HISS run on Co2Ir in P-6m2, (11-20) surface, slab thickness = 6.5 Å (remark: not the ground state; doubtful: the run may have ended in a false, metastable or unconverged electronic or spin state) finished: magnetization M = 1.56 Bohr magnetons per atom
HLE17 run on PdSmKO3 in C2/m, (100) surface, slab thickness = 6.3 Å finished: magnetization M = 0.83 Bohr magnetons per atom
GGA-PBEsol run on Cu3NiCo3 in Imm2, (010) surface, slab thickness = 7.0 Å finished: magnetization M = 0.80 Bohr magnetons per atom
r²SCAN run on Ir4Fe3Cr in I4/mmm, (100) surface, slab thickness = 9.3 Å (remark: doubtful: the cells may be in different spin or electronic states, so their differences needn't come from the stated change) finished: magnetization M = 1.23 Bohr magnetons per atom
GGA-PBEsol run on Co2IrRu2 in Cm finished: magnetization M = 0.43 Bohr magnetons per atom
GGA-PBEsol run on Ni3Mn in R-3m, (0001) surface, slab thickness = 4.0 Å finished: magnetization M = 1.38 Bohr magnetons per atom
LDA+U run on Pd2FeO6 in P-31m, nanosheet, 3 monolayers finished: magnetization M = 0.22 Bohr magnetons per atom
GGA-PBEsol run on Cu3Co in P-6m2 finished: magnetization M = 0.37 Bohr magnetons per atom
HISS run on Zr2Fe3Si in P63/mmc, (10-10) surface, 4.3 Å film finished: magnetization M = 1.30 Bohr magnetons per atom
HSE run on Ga2MnO4 in C2/m, (010) surface, slab thickness = 7.5 Å (remark: not the ground state) finished: magnetization M = 0.71 Bohr magnetons per atom
OFR2 run on Fe4Co8SiGe3 in Pm-3m finished: magnetization M = 1.44 Bohr magnetons per atom
r²SCAN run on Al3Fe4Mn in P4/mmm, (110) surface, slab thickness = 6.0 Å finished: magnetization M = 1.67 Bohr magnetons per atom
BEEF-vdW run on MnIr3 in Pm-3m, (111) surface, 8.7 Å film finished: magnetization M = 0.65 Bohr magnetons per atom
HSE run on PuK2Cl6 in C2/m finished: magnetization M = 0.44 Bohr magnetons per atom
r2SCAN+rVV10 run on Pt2MnSe6 in C2/m finished: magnetization M = 0.33 Bohr magnetons per atom
r2SCAN-L run on Pt5Rh2Fe2 in Fmmm finished: magnetization M = 1.01 Bohr magnetons per atom
GGA-PBEsol run on GaZnMn4C2 in P-6m2 finished: magnetization M = 0.90 Bohr magnetons per atom
GGA-PBEsol run on NaLiMnIBr3 in P1 finished: magnetization M = 0.71 Bohr magnetons per atom
DFT-LDA run on Fe4NiAl3 in Cmmm finished: magnetization M = 0.06 Bohr magnetons per atom
GGA-PBEsol run on Fe6MgGe4 in R-3m (remark: doubtful) finished: magnetization M = 0.88 Bohr magnetons per atom
r2SCAN+D3(BJ) run on VLiSi2O6 pyroxene finished: magnetization M = 0.20 Bohr magnetons per atom
HSEsol run on MnTe2 in P-3m1 finished: magnetization M = 1.03 Bohr magnetons per atom
r2SCAN+rVV10 run on MnTiS4 in P2/m, nanosheet, 1L finished: magnetization M = 0.50 Bohr magnetons per atom
r²SCAN run on Fe2Co2PtNi in P-3m1, (10-10) surface, 14.0 Å film finished: magnetization M = 1.85 Bohr magnetons per atom